Simulation summary

* ordinary Zn–O bond in the vicinity of the interface of amorphous SiO2 on amorphous InGaZnO4, 0.6 Å into the amorphous SiO2 from interface 1, total charge 0, reaction: among the atoms of Zn-O + NH3, a step that breaks In-O, In-O, Zn-O, Zn-O, Zn-O, Si-N and N-H and forms In-O, Zn-N, Zn-O, Zn-N and O-H: HSE06 hybrid DFT (remark: one path at one site in one model; may include a change elsewhere in the stack; not checked against measurements) energy of the initial state relative to the neutral site alone and NH3 in the gas -0.48 eV, energy of the final state relative to the neutral site alone and NH3 in the gas 1.95 eV